Computed values

| Crystal | Space group | Theory | Remark | Hole conductivity effective mass (directional harmonic mean) [m₀] |
|---|---|---|---|---|
| C2H8N6NiS2 | P21/c | MGGAC | doubtful | 4.877 |
| CsInCdCl6 | P312 | DFT-PBEsol | doubtful | 7.397 |
| Ba4Bi2S | I4/mmm | DFT-r2SCAN | - | 0.550 |
| silver(I) cyanide (AgCN) | R3m | r²SCAN+rVV10 | - | 1.343 |